Simulation summary

Task: estimate the rev-vdW-DF2 result for CHOH adsorbed on Cl-precovered Mo(110) with 8.9 Cl atoms per nm² (lateral cell area: 1.12 nm²).
Answer: smallest bond length between C of the adsorbate and Mo of the surface 2.20 Å, smallest bond length between H of the adsorbate and Mo of the surface 1.85 Å, C–H bond length in the adsorbate 1.20 Å, C–O bond length in the adsorbate 1.39 Å and O–H bond length in the adsorbate 0.98 Å

Task: estimate the vdW-DF2 result for pyrrole adsorbed on bare β-Mo2N(001) (coverage 0.69 per nm², intact) (remark: the surface is metastable, as it has a lower form).
Answer: shortest C_ads–Mo_surf bond distance 2.33 Å